Calculated properties

formula; case; method; ¹¹⁵In nuclear quadrupole coupling constant [MHz]; η; Voronoi spin population of the atom [electrons]; atomic p spin population ρ_p (PAW sphere) [electrons]; integrated d spin density inside the atomic PAW sphere [electrons]
bixbyite indium oxide; Rh on the In site, charge +2, spin 1, on the In site with 6 O at a mean 2.18 Å, about Ci symmetry, nucleus: In with 6 O at 2.10 to 2.45 Å, 3.39 Å from the atom with the most spin, mean of 2 alike; HSE06; 248; 0.57; 0.005; 0.003; 0.003